With PBE, we obtain for SrNbO3 (space group P4/mbm) a density of states within about 0.4 eV of the Fermi energy of 0.240 states/eV per atom.
Calculations on TaWSi4 (space group Cmmm, orthorhombic) with r2SCAN yield a density of states within about 0.4 eV of the Fermi energy of 0.235 states/eV per atom.
Calculations on TaMoS4 (space group C2/m, monoclinic) with PBE+D3(BJ) (remark: doubtful) yield a density of states within about 0.4 eV of the Fermi energy of 0.425 states/eV per atom.
With r2SCAN, we obtain for Se substituting for N (next to 2 Nb and 4 Ti) in Ti5NbC3N3 (space group Cm) (16.7% Se) a density of states within about 0.4 eV of the Fermi energy of 0.325 states/eV per atom.
With optB88-vdW, we obtain for S substituting for Se (site 2 of 4) in NbW3Se8 (space group P-6m2) (1 in 24) a density of states within about 0.4 eV of the Fermi energy of 0.234 states/eV per atom.
With r2SCAN, we obtain for the neutral Ge vacancy in Ta2SiGe (space group Pmm2, orthorhombic) (32-atom supercell) a density of states within about 0.4 eV of the Fermi energy of 0.416 states/eV per atom.
Calculations on a freestanding sheet of Ta3Te5S with LDA yield a density of states within about 0.4 eV of the Fermi energy of 0.570 states/eV per atom.
Calculations on the neutral vanadium vacancy in Nb2VCN2 (space group I4/mmm, tetragonal) (30-atom supercell) with PBE yield a density of states within about 0.4 eV of the Fermi energy of 0.397 states/eV per atom.
Calculations on a Bi dopant on a S site in AgInSSe (space group R3m, rhombohedral) (site fraction 1/7) with PBE (remark: doubtful) yield a density of states within about 0.4 eV of the Fermi energy of 0.286 states/eV per atom.
With PBEsol, we obtain for a Hf dopant on a vanadium site in rhombohedral V2O3 (12.5% Hf-doped) a density of states within about 0.4 eV of the Fermi energy of 0.608 states/eV per atom, a spin polarization ratio near the Fermi energy of 42.41 %, a M_tot per cell of 8.158 μ_B and a maximum atom-resolved spin moment of 1.588 μ_B.
With r2SCAN, we obtain for a Zr dopant on a Ti site in TiAlO3 (space group R-3, rhombohedral) (site fraction 1/8) a density of states within about 0.4 eV of the Fermi energy of 0.152 states/eV per atom, a spin polarization ratio near the Fermi energy of 97.78 %, a M_tot per cell of 8 μ_B and a maximum atom-resolved spin moment of 0.791 μ_B.
Calculations on a Zn dopant on a Li site in LiHg3 (space group P6_3/mmc, hexagonal) (site fraction 1/6) with LDA yield a density of states within about 0.4 eV of the Fermi energy of 0.274 states/eV per atom.
Calculations on a Ti dopant on a Hf site (site 1 of 2) in Hf2MoSiC4 (space group P3m1, trigonal) (site fraction 1/8) with PBEsol yield a density of states within about 0.4 eV of the Fermi energy of 0.473 states/eV per atom.
Calculations on neutral W on the Nb site in NbWS4 (space group P-6m2, hexagonal) (24-atom supercell) with GFN1-xTB (tight binding) yield a density of states within about 0.4 eV of the Fermi energy of 0.384 states/eV per atom.
Calculations on a Cu dopant on a Co site in Fe2CoNi (space group P4/mmm, tetragonal) (25% Cu-doped) with PBEsol yield a density of states within about 0.4 eV of the Fermi energy of 1.073 states/eV per atom, a spin polarization ratio near the Fermi energy of -70.89 %, a M_tot per cell of 30.33 μ_B and a maximum atom-resolved spin moment of 2.772 μ_B.
With PBE, we obtain for a neutral Hf vacancy in HfTiN2 (space group P4/mmm) (32-atom cell) a density of states within about 0.4 eV of the Fermi energy of 0.375 states/eV per atom.
With r2SCAN, we obtain for α-Ti2O3 a density of states within about 0.4 eV of the Fermi energy of 0.372 states/eV per atom.
With AM05, we obtain for W3Mo2N5 (space group Cm) a density of states within about 0.4 eV of the Fermi energy of 0.528 states/eV per atom.
With PBE, we obtain for InBSbAs (space group P3m1) a density of states within about 0.4 eV of the Fermi energy of 0.092 states/eV per atom.
Calculations on In2Ga2AsN3 (space group Pm, monoclinic) with revPBE yield a density of states within about 0.4 eV of the Fermi energy of 0.111 states/eV per atom.
Calculations on the neutral C vacancy (site 4 of 6) in NbSiC2 (space group P3m1, trigonal) (48-atom supercell) with PBEsol yield a density of states within about 0.4 eV of the Fermi energy of 0.349 states/eV per atom.
With PBEsol, we obtain for a B dopant on a Si site in CuGa2SiN4 (space group P-6m2, hexagonal) (site fraction 1/4) a density of states within about 0.4 eV of the Fermi energy of 0.138 states/eV per atom.
With r2SCAN, we obtain for a freestanding sheet of InGaO2 a density of states within about 0.4 eV of the Fermi energy of 0.106 states/eV per atom.
With RPBE, we obtain for a Hf dopant on a Nb site (site 1 of 2) in TiNb2TaC4 (space group P2/m, monoclinic) (25% Hf-doped) a density of states within about 0.4 eV of the Fermi energy of 0.323 states/eV per atom.